Calculated properties

Calculations on C₂HgN₂Se₂ (space group P2₁/c) with HSE06+D3 yield an atomic volume of 22.6 Å³ per atom.

With GGA-PBEsol, we obtain for Sn₂Pb₂Se₂STe (space group Cm) (biaxially strained by +2% in the (001) plane) (remark: doubtful: differences from other cells or methods may come from unequal k-meshes, smearings or other settings; without LO-TO splitting) a highest optical phonon frequency at Γ of 166 cm-1.